Simulation summary

r²SCAN run on hexagonal vanadium nitride (VN) (P-6m2), vacancy-mediated migration of Cu, on the V sublattice, in a pair with one V vacancy (remark: not checked against measurements; a structure wasn't relaxed in its final electronic state; activation energies built on it missed their lab check) finished: migration barrier within the (001) plane = 2.29 eV, Em (3D), upper bound = 2.99 eV, highest saddle-point energy for solute jumps, relative to the most stable solute–vacancy pair = 1.25 eV
GGA-PBEsol run on 3C-silicon carbide, Ti_i migration, path: the lowest for long-range travel, charge +4 (remark: not checked against measurements) finished: barrier height for migration = 3.40 eV, activation volume for migration (positive when the barrier increases with pressure) = 0.5 Å^3, ∂Em/∂ε_biax in the (001) plane, tensile strain positive = -9 meV/%, smallest signed change in migration barrier per unit tensile strain over all orientations, uniaxial stress along [110] = -82 meV/%, largest (most positive) strain coefficient of the migration energy among orientations, under uniaxial tension along [110] = 72 meV/%